According to r²SCAN-D4//PBE0-D3(BJ), the gas-phase reaction LaCp2(NiPr2) → LaCp2 + NiPr2 (remark: not checked against measurements) has a bond dissociation enthalpy, ΔH_298 of 325.8 kJ mol⁻¹.
At the HSE06 on r²SCAN geometries level, slip by 1/2[1-10] on (111) in BAs (space group F-43m) (in the glide set) (remark: not checked against measurements) shows an unstable stacking fault energy γ_usf with relaxation only normal to the slip plane of 6566 mJ/m².
According to r²SCAN-D4//ωB97X-D3(BJ), the gas-phase ion-pair formation e⁻ + WO2H(OiPr) → W(O)H(OiPr)⁺ + O⁻ + e⁻ (remark: not checked against measurements) has a 0 K thermochemical threshold energy of 13.58 eV.
According to rev-vdW-DF2 on r²SCAN+rVV10 geometries, the reaction Si-O + H2 → Si-H + H-O of one molecule with one Si-O bond in hydrogen-free a-SiOC containing 9 at.% carbon (Si42C10O64 cell) (at one 1.61 Å bond picked as typical, with the attacked Si bonded to 4 O, and the leaving O to 2 Si at an angle of 129° to the bond) (remark: the same calculation in r2SCAN+rVV10 missed its lab check on reaction energies; the glass is a bond-switching model; the attacked bond doesn't fully break) has a reaction energy ΔE referenced to the isolated molecule and the bare glass, negative if favorable of 1.49 eV.
According to ωB97M-V/SMD//B3LYP-D4, the second transition state in the aqueous cleavage of the In-P bond of InCl2(H2O)-PH2 (a cluster model of InP) by HCl (3 further explicit waters, etchant at 1 mol/L, its parts already together, a path on which the metal first binds the new group; at this point: H transfer) has a Wiberg bond order (WBO) of the indium–phosphorus bond to the leaving group of 0.73, an IAO charge on the central In atom of 1.04 e and an IAO charge q(P) of the leaving atom of 0.04 e.
According to r²SCAN + Boltzmann transport with a constant relaxation time, orthorhombic LiIr3 (space group No. 44) (r2SCAN structure, axes a < c < b) (remark: this method missed its lab check on Hall coefficients for a constant mean free path) has an ordinary RH (B ∥ a, B → 0, 295 K) of 1.87 ×10⁻¹⁰ m³/C, an ordinary low-field Hall coefficient RH for B ∥ b at 295 K (negative for electrons) of 0.536 ×10⁻¹⁰ m³/C, an ordinary weak-field Hall coefficient at 295 K with the field along the c axis (negative for electron-like carriers) of 2.10 ×10⁻¹⁰ m³/C and a direction-averaged ordinary low-field Hall coefficient RH at 295 K (negative for electrons) of 1.50 ×10⁻¹⁰ m³/C.
According to PBEsol ΔSCF on r²SCAN+rVV10 geometries, a surface Ti atom (bonded to 5 O, and to O of the adsorbate; 1.2 Å below the adsorbate-free surface's top heavy atom) beside the adsorbed product of the step MoO2Cl2 → MoO2Cl* + Cl* on pristine rutile TiO2(110) (coverage 0.87 per nm²) (remark: its lab check passed, but had no case like this; its calibration, in a metal, may not carry over; the product may have lower forms; less sure for a transition metal in a compound) has a Ti 2p3/2 core-level binding energy (CLBE, from the surface's pre-adsorption vacuum level, aligned to one measured peak) of 463.53 eV.
According to LAK on r²SCAN geometries, an In atom (bonded to 5 O; 3.48 Å from the defect) at an O vacancy holding one H (charge +1; as H on metal; the missing O was bonded to 4 In; nearest metals In at 2.0 Å, In at 2.3 Å, In at 2.6 Å, In at 2.6 Å and In at 3.5 Å) in non-crystalline In–Ga–Zn oxide with [In]:[Ga]:[Zn] = 4:1:1 (remark: such values missed their lab check, which had only other elements; a learned potential made the glass) has a quadrupole coupling constant C_Q of ¹¹⁵In of 328 MHz.
According to optB88-vdW//rev-vdW-DF2, *Al(CH3CH(CH2)CH3)3 + *CuI → *Al(CH3CH(CH2)CH3)3I + *Cu over θ-CuAl2(001) (Al-terminated) (remark: this method puts whole depositions too far uphill; the surface itself rearranges) has an energy of reaction with all species adsorbed separately of 0.16 eV.
At the ωB97X-D3(BJ) level, gaseous Nb(SiH3)Cl4⁻ (doublet, anion of: tetrachloro(silyl)niobium) shows a Nb Hirshfeld charge of 0.47 e, a total charge of the silyl moiety in the Hirshfeld scheme of -0.26 e, a minimum Hirshfeld charge on a single Cl atom of -0.34 e, a highest Hirshfeld charge on any Cl atom of -0.27 e, a spin population (Hirshfeld) of the niobium atom of 0.81 and a Hirshfeld spin population of the silyl group of 0.02.
According to HSE06 (partly with r²SCAN force constants) + T-matrix and Boltzmann transport, a Sn substitutional on Mg in cubic MgO (space group No. 225) (neutral) (remark: the same calculation in r2SCAN missed its lab check) has a concentration of defects at which the phonon thermal conductivity at 300 K falls by 10% of 1.6e+19 cm⁻³ and a concentration of defects at which the phonon thermal conductivity at 300 K falls by 50% of 2.4e+20 cm⁻³.
According to B3LYP-D4/C-PCM with no outer waters, aqueous [Hf(C3H2O4)(H2O)6]²⁺ (square antiprismatic, singlet, ligand bound by 2 carboxyl O; ligand, in any protonation state: malonate) has an internuclear distance between the most positively charged H and the O bonded to it of 0.973 angstrom, a zero-point energy of 536.0 kJ mol⁻¹ and a coordination number of the Hf center of 8.
At the harmonic transition-state theory on r²SCAN+rVV10//rev-vdW-DF2 level, the surface step SiH3OC(CF3)(CHC(CF3)(O))* → SiH2OC(CF3)(CHC(CF3)(O))* + H* on the Rh(211) surface (remark: the same calculation in rev-vdW-DF2 missed its lab check on barriers; a much lower path may exist; it probably has a faster way to split; no saddle was found on the path; the slab's lower magnetic state isn't used; further bonds break past the saddle) shows a log10 k_fwd (s⁻¹) at 200 °C of -11.5, a log10 k_fwd (s⁻¹) at 300 °C of -6.8, a log10 k_fwd (s⁻¹) at 400 °C of -3.5, a log₁₀(k_−1/s⁻¹), reverse step, per site with θ = 1 for each reacting adsorbate, T = 300 °C of -23.7 and a log10 of the reactive uptake coefficient per gas-surface collision at T = 300 °C of -0.2.
According to r²SCAN+rVV10 on rev-vdW-DF2 geometries, an ordered monolayer of the thiol C11H24OS (R-SH → RS* + ½ H2, R = 11-hydroxyundecyl) on clean Ru(0001) (5.29 molecules per nm², 1 per cell) (remark: this kind of calculation missed its lab check; such changes were mostly too negative) has a work function difference (coated minus uncoated) of -1.63 eV.
At the transition-state theory on r²SCAN+rVV10 level, the reaction [C2H4]H* + RuO4 → [C2H4]ORuO2(OH)* at a full inhibitor layer of iodoethane (bound by EtI → C2H5* + I*; 2.7 per nm²) on clean Cu(111) (1.48 nm² cell, gas at 10 Pa) (remark: not checked against measurements; an upper limit; with estimated vibrations) shows a log10 of the net turnover frequency in s⁻¹ at 150 °C, neglecting competing reactions of 4.3, a log10 of the net turnover frequency in s⁻¹ at 250 °C, neglecting competing reactions of 4.3 and a log10 of the net turnover frequency in s⁻¹ at 350 °C, neglecting competing reactions of 4.2.
At the rev-vdW-DF2 level, atomic P adsorbed on Si-terminated hexagonal MoSi2(10-11) (remark: this method missed its lab check) shows an E_f (vs. PH3(g), H2(g)) of -1.30 eV.
At the PBE0-D3(BJ)//ωB97X-D3(BJ) level, H⁻ formation from gaseous AsHBr2 by electron-induced ion-pair dissociation, leaving AsBr2⁺ (remark: not checked against measurements) shows a 0 K thermochemical threshold energy of 10.47 eV.
At the transition-state theory on r²SCAN+rVV10 level, MoCl5 adsorbed on a full inhibitor layer of acetylacetone (enol) (bound by Hacac + OH* → C5H7O2* + H2O; 3.0 per nm²), less one molecule per cell, on m-ZrO2(-111) hydroxylated with 4.5 bridging OH nm⁻² (1.33 nm² cell, gas at 10 Pa) (remark: not checked against measurements; the reference layer relaxed to a lower form; with estimated vibrations) shows a base-10 logarithm of the equilibrium fractional coverage of the intact adsorbate at 400 °C, without reactions of -7.7.
At the RPBE//rev-vdW-DF2 level, the elementary step Ta(CH3)Cl2* + * → TaCl2* + CH3* on Si-terminated TaSi2(10-12) (remark: this method puts whole depositions too far uphill; the surface itself rearranges) shows an energy of reaction with all species adsorbed separately of -0.42 eV.
At the PBEsol on r²SCAN+rVV10 geometries level, a perovskite (SrHfO3)_8 cell with Hf occupying 1 of the Sr positions and 1 more left vacant (lowest arrangement found, stress-free, space group Pmm2, pseudocubic axes a ≤ b ≤ c) (remark: not checked against measurements) shows a mean Z*aa(O) of -2.75 e, an average Born effective charge of O along the b axis of -2.65 e and a mean cc component of the Born effective charge tensor of O of -2.63 e.
According to r²SCAN + T-matrix and Boltzmann transport, a C substitutional on Hf in monoclinic HfO2 (neutral, C relaxed off the site, like an interstitial beside a vacancy, averaged over directions) (remark: this method missed its lab check; the host's anharmonic force constants fit less well than usual) has a phononic thermal conductivity at 300 K with 1 × 10¹⁷ defects per cubic centimeter of 13.0 W/m-K, a phonon thermal conductivity at 300 K and a defect density of 1 × 10¹⁸ cm⁻³ of 13.0 W/m-K, a 300 K lattice thermal conductivity at a defect density of 1E19 cm-3 of 12.4 W/m-K, a κ_latt(300 K) at a defect concentration of 1×10²⁰ cm⁻³ of 9.42 W/m-K and a 300 K lattice thermal conductivity at a defect density of 1E21 cm-3 of 4.38 W/m-K.
According to transition-state theory on optB88-vdW//r²SCAN+rVV10, tris(cyclopentadienyl)lanthanum adsorbed on amorphous SiO2 with 4.1 OH per 100 Å² of surface (1.45 nm² cell, gas at 10 Pa) (remark: not checked against measurements; one patch of a glass that a learned potential made; the slab has a lower form) has a base-10 logarithm of the equilibrium fractional coverage of the intact adsorbate at 250 °C, without reactions of 0.0.
According to LDA on r²SCAN+rVV10 geometries, a freestanding (100) film of cubic-phase CeO2 (fluorite, space group Fm-3m) with a thickness of 6 cation layers (with 2 H2O taken up on each face per 29 Å² cell) (remark: the same calculation in r2SCAN+rVV10 missed its lab check) has a specific surface energy (mean of both faces, relative to the crystal and free H2O at 0 K) of -0.28 J/m^2 and a total-energy change on adsorption per H2O added to the pristine slab (negative if stabilizing) of -2.014 eV.
According to HSE, a Sb substitutional on Si in 4H-SiC (4H polytype, hexagonal (h) Si site, charge +1) (remark: from a small supercell, whose images affect the defect strongly) has a distance between Sb and its 3 nearest C neighbours of 2.04 angstrom, a Sb–C bond-stretching stiffness for each of the 3 C atoms closest to Sb of 15.0 eV/Å², a Sb–C distance (4th nearest C atom) of 2.05 angstrom and a k_stretch(Sb–C) for the 4th nearest C of 14.1 eV/Å².
At the LDA on r²SCAN+rVV10 geometries level, a tetragonal P4mm BaTiO3(001) ferroelectric capacitor with Pd(001) electrodes under short-circuit boundary conditions (16 cation planes thick, ending in TiO2 below and BaO above, fcc Pd strained to fit the film, abrupt single-domain model, polarized toward the top interface) (remark: not checked against measurements) shows an electric field in the film perpendicular to the interfaces (positive in the polarisation direction) of 0.4 MV/cm.
According to rev-vdW-DF2//r²SCAN+rVV10, the reaction Ru(chd)(CO)3 → Ru(chd)(CO)2* + CO (Ru(chd)(CO)3 = tricarbonyl(1,3-cyclohexadiene)ruthenium) at a full inhibitor layer of butanal (bound by butanal → C4H8O*; 0.9 per nm²) on a-Si3N4 with 4.3 NH2/nm² and 4.3 NH/nm² (1.16 nm² cell) (remark: not checked against measurements; its edge-sharing tetrahedra may be unusually reactive; one patch of a glass that a learned potential made; the slab has a lower form) has a ΔE, separated reactants → adsorbed products of 0.31 eV and an overall energy change of reaction from isolated reactants to isolated products of 0.50 eV.
According to scalar-relativistic ωB97M-V, an isolated neutral Ti atom (lowest spin-unrestricted state found) has a net number of unpaired spins of 2.
According to HSE06 on r²SCAN geometries, a Zn atom (bonded to 4 O at 1.86 to 2.07 Å) in amorphous In-Ga-Zn oxide (In:Ga:Zn = 5:1:3) (defect-free, quenched sample 3) (remark: such values missed their lab check; a learned potential made the glass) has a zinc-67 quadrupolar coupling C_Q of -26.7 MHz.
According to ωB97X-D3(BJ), gaseous TeO2Br⁺ (singlet, rearranged, cation of: bromodioxotellurium) has a minimum internuclear distance r_min(Te–O) of 1.909 angstrom and a Te–Br distance of 2.363 angstrom.
According to r²SCAN-D4//ωB97X-D3(BJ), the gas-phase dissociative electron attachment e⁻ + TiCl(NH2)3 → TiCl(NH2)2 + NH2⁻ (remark: not checked against measurements) has a 0 K thermochemical threshold energy of 3.08 eV.
According to rev-vdW-DF2//r²SCAN+rVV10, GaN(0001), with OH on three in four of the top Ga atoms and H2O on the rest, after replacing 5.7 OH per nm² by Cl (1.05 nm² cell) (remark: a rebuilt layer, which a real surface needn't reach; the polar slab has an unscreened field; the starting surface has a lower form) has a modification-induced vacuum level shift, measured against the potential deep inside the slab of 0.81 eV.
At the HSE06 on r²SCAN+rVV10 geometries level, a 5-layer stack of WSe2 in AbA BcB CaC BcB CbC stacking (sites lettered from the bottom, anions in capitals) (remark: not checked against measurements) shows a change in average atomic-site electrostatic potential from layer 1 to layer 2 (numbered from the bottom up) of -37.1 mV, a change in average atomic-site electrostatic potential from layer 2 to layer 3 (numbered from the bottom up) of -44.5 mV, a change in average atomic-site electrostatic potential from layer 3 to layer 4 (numbered from the bottom up) of 43.8 mV and a change in average atomic-site electrostatic potential from layer 4 to layer 5 (numbered from the bottom up) of -7.2 mV.